Compound	Space group	System	Functional	Remark	Result
Zr5CuBi3	P63/mcm	after r2SCAN structural relaxation	GGA-PBEsol	-	ballistic conductance per unit area across the (0001) plane 0.463 ×10¹⁵ S/m²; ballistic conductance per unit area across the (10-10) plane 0.193 ×10¹⁵ S/m²; ballistic conductance per unit area across the (11-20) plane 0.199 ×10¹⁵ S/m²; ballistic conductance per unit area across the (10-11) plane 0.396 ×10¹⁵ S/m²
Ta3AlC2	P63/mmc	r2SCAN structure	HSE06	this method found a gap on its coarse mesh, which may be false	ballistic conductance per unit area across the (0001) plane 0.0730 ×10¹⁵ S/m²; ballistic conductance per unit area across the (10-10) plane 0.0891 ×10¹⁵ S/m²; ballistic conductance per unit area across the (11-20) plane 0.0899 ×10¹⁵ S/m²; ballistic conductance per unit area across the (10-11) plane 0.0889 ×10¹⁵ S/m²
LaMg2Pd	Cmcm	r2SCAN cell and atomic positions, with b > c > a	GGA-PBEsol	-	ballistic conductance per unit area across the (001) plane 0.355 ×10¹⁵ S/m²; ballistic conductance per unit area across the (100) plane 0.467 ×10¹⁵ S/m²; ballistic conductance per unit area across the (010) plane 0.238 ×10¹⁵ S/m²; ballistic conductance per unit area across the (110) plane 0.442 ×10¹⁵ S/m²; ballistic conductance per unit area across the (101) plane 0.449 ×10¹⁵ S/m²; ballistic conductance per unit area across the (011) plane 0.325 ×10¹⁵ S/m²
Au3Zn (R2)	-	DFT structure at the r2SCAN level, a axis longest and c shortest	LAK	-	ballistic conductance per unit area across the (111) plane 0.457 ×10¹⁵ S/m²
Pt5CdP	P4/mmm	after r2SCAN structural relaxation	HSE06	-	ballistic conductance per unit area across the (001) plane 0.412 ×10¹⁵ S/m²; ballistic conductance per unit area across the (100) plane 0.451 ×10¹⁵ S/m²; ballistic conductance per unit area across the (110) plane 0.450 ×10¹⁵ S/m²; ballistic conductance per unit area across the (101) plane 0.457 ×10¹⁵ S/m²; ballistic conductance per unit area across the (111) plane 0.460 ×10¹⁵ S/m²
lanthanum platinum borocarbide	I4/mmm	after r2SCAN structural relaxation	r²SCAN	-	ballistic conductance per unit area across the (001) plane 0.623 ×10¹⁵ S/m²; ballistic conductance per unit area across the (100) plane 0.528 ×10¹⁵ S/m²; ballistic conductance per unit area across the (110) plane 0.549 ×10¹⁵ S/m²; ballistic conductance per unit area across the (101) plane 0.549 ×10¹⁵ S/m²; ballistic conductance per unit area across the (111) plane 0.564 ×10¹⁵ S/m²
Heusler Cu2HfAl	-	-	LAK	not checked against measurements	ballistic conductance per unit area across the (001) plane 0.582 ×10¹⁵ S/m²; ballistic conductance per unit area across the (110) plane 0.624 ×10¹⁵ S/m²; ballistic conductance per unit area across the (111) plane 0.669 ×10¹⁵ S/m²; ballistic conductance per area, mean over all planes 0.630 ×10¹⁵ S/m²
Th3P4-type La3Te4	-	after r2SCAN structural relaxation	r2SCAN with spin–orbit coupling	without dispersion, so weakly bound layers or chains may lie too far apart	ballistic conductance per unit area across the (001) plane 0.245 ×10¹⁵ S/m²; ballistic conductance per unit area across the (110) plane 0.249 ×10¹⁵ S/m²; ballistic conductance per unit area across the (111) plane 0.260 ×10¹⁵ S/m²